First-principles data

Q: What does r²SCAN+U give for CrMg$_2$O$_8$Ta$_2$ [P$\bar{1}$, #2]?
A: The calculated density is 6.62 g/cm³ and the signed distance to the hull of all other phases (positive above) is 63 meV atom⁻¹.